First-principles data

Compound	Case	Method	Remark	Result
(0001) surface of β-Si3N4 with 6.0 NH2 nm⁻² and 6.0 NH nm⁻²	etch step (*N)2(*NH)Si(NH2) + H2O(g) → (*N)2(*NH)Si(OH) + NH3(g) (H2O replacing NH2), surface unit cell of 1.50 nm²	transition-state theory on ωB97M-V//r2SCAN+rVV10	r2SCAN+rVV10 missed its lab check on barriers	log10 of the rate of crossing the barrier in s⁻¹ (from the gas at 1 Torr, per free site, 25 °C) -20.9; log10 of the rate of crossing the barrier in s⁻¹ (from the gas at 1 Torr, per free site, 250 °C) -11.2; log10 of the rate of crossing the barrier in s⁻¹ (from the gas at 1 Torr, per free site, 600 °C) -6.0; log10 of the rate constant of crossing the barrier in s⁻¹ (from the adsorbed state, 25 °C) -16.3; log10 of the rate constant of crossing the barrier in s⁻¹ (from the adsorbed state, 250 °C) -4.3; log10 of the rate constant of crossing the barrier in s⁻¹ (from the adsorbed state, 600 °C) 2.0
clean Si(001)-2×1	reaction NH3(g) → NH2* + H* (dissociative adsorption) at facing atoms of two dimer rows (bare Si and bare Si), 2.36 nm² cell	transition-state theory on rev-vdW-DF2//r2SCAN+rVV10	r2SCAN+rVV10 missed its lab check on barriers; the path was followed in a higher electronic state	log10 of the rate of crossing the barrier in s⁻¹ (from the gas at 1 Torr, per free site, 600 °C) 4.6; log10 of the rate of crossing the barrier in s⁻¹ (from the gas at 1 Torr, per free site, 800 °C) 4.2; log10 of the rate of crossing the barrier in s⁻¹ (from the gas at 1 Torr, per free site, 1000 °C) 4.0; log10 of the rate constant of crossing the barrier in s⁻¹ (from the adsorbed state, 400 °C) 5.5; log10 of the rate constant of crossing the barrier in s⁻¹ (from the adsorbed state, 600 °C) 7.1; log10 of the rate constant of crossing the barrier in s⁻¹ (from the adsorbed state, 800 °C) 8.2